Computed values

At the DFT-LDA level, the osmium ruthenium arsenide OsRu8As6 (R-3) (remark: doubtful: it includes the strain energy of another functional's geometry) shows an energy of mixing from Ru3As2 and Os3As2 in the P-3m1 structure of 0.162 meV/atom.